Calculated properties

## Sn3SiGe4 (space group Pmm2)
vdW-DF-cx results
average DOS within approximately ±0.2 eV of the Fermi level: 0.066 states/eV per atom

## TiNbMoRu (space group F-43m)
GGA-PBEsol results
remark: without LO-TO splitting
highest Γ-point phonon frequency: 267 cm^-1